Computed values

At the optB88-vdW level, Ge4SnSiN8 (space group No. 6) shows a CBM effective mass of 0.26 m_0.

At the DFT-PBE level, selenium incorporated on the arsenic sublattice (Se_As) (next to 4 In) in Ga3In3P4As2 (space group No. 156) (1 in every 6 substituted) shows a substitution energy E_sub of -0.1 eV.